Calculated properties

formula	system	theory	remark	filled Kohn-Sham defect level relative to the conduction band minimum (charge 0) [eV]
V_O defect in amorphous In-Ge oxide, In/Ge = 5/1	site-averaged value	HSE06 (relaxed in HSE06)	a learned potential made the glass; probably too shallow; leaves out levels buried in the valence band, so may be too shallow; some of its traps are shallow in r2SCAN, and may ionise in a larger cell	-1.22